When RaNiO2 [Cmcm] is calculated with G0W0 with the Bethe-Salpeter equation (from r2SCAN), the energy of the lowest direct exciton by G0W0 and the Bethe-Salpeter equation is 1.73 eV and the binding energy of the lowest singlet exciton on G0W0's levels is 0.82 eV.
When wurtzite magnesium telluride [P63mc] is calculated with HSE06, the magnetic moment is 0.0 μB per atom.
When Ra2MnReO6 [Fm-3m] is calculated with r²SCAN, the largest atomic moment is 4.18 μB, the magnetisation is 0.33 T, the size of the spin polarisation at Fermi level is 100 % and the lead of parallel spins over the best other order is 75 meV per magnetic atom.
We ran a learned potential, which relaxed it where DFT didn't on CsKS [F-43m] and found that its volume, as a learned potential alone relaxes it is 38.90 Å³ per atom, its formation energy, as a learned potential alone relaxes it is -1.188 eV per atom and its energy above rivals, as a learned potential alone relaxes it is 76 meV per atom.
When AlRe2O6 [P21/c] is calculated with r²SCAN, the density is 8.95 g/cm³, the energy above competing phases is 55 meV/atom, the cohesive energy is 6.05 eV/atom and the states at Fermi level is 0.33 per eV per atom.
When LiV4O8 [Cc] is calculated with r2SCAN+U, the volume is 9 Å³ per atom.
When Co(IO3)3 [R3] is calculated with r2SCAN+rVV10, the calculated band gap is 1.9 eV.
When K4Cu4AlF15 [Pm] is calculated with r²SCAN, the largest atomic moment is 0.74 μB, the magnetisation is 0.00 T and the lead of parallel spins over the best other order is -68 meV per magnetic atom.
When erbium orthovanadate [I41/a] is calculated with GGA-PBE (remark: 4f moments left out), the magnetic moment is 0.0 μB per atom.
When double perovskite lanthanum magnesium titanate is calculated with r²SCAN, the Debye mean of the sound speeds is 4.30 km/s, the highest sound speed in any direction is 7.16 km/s, the lowest sound speed in any direction is 3.66 km/s, the acoustic impedance of a polycrystal is 41.1 MRayl and the least lattice thermal conductivity at 300 K by Cahill's model is 1.24 W/(m K).
We ran HSE06 on Li2SnSe3 [P-31m] and found that its calculated band gap is 1.3 eV.
We ran HSE06 on LiBaBr3 [R-3c] and found that its calculated least direct gap is 5.27 eV.
We ran r2SCAN+rVV10 on K2V2HCl5 [Amm2] and found that its volume is 22 Å³ per atom.
We ran r2SCAN+rVV10 on TlGeTe2 [C2/m] and found that its formation energy is -0.2 eV per atom.
When Mn3O(OH)5 [P1] is calculated with r2SCAN+U+rVV10, the formation energy is -1.5 eV per atom.
When Au2ICl3 [P3112] is calculated with r²SCAN, the magnetic moment is 0.0 μB per atom.